Calculated properties

We ran HISS on Rh_Hf in baddeleyite-type HfO2 (net magnetization 1 μB (q = -4), 0 μB (q = -5)) (remark: one charge is never the lowest (negative U); the host also self-traps holes; such values missed their lab check) and found that its vertical emission energy if radiative (hole capture at charge -5) is 4.83 eV.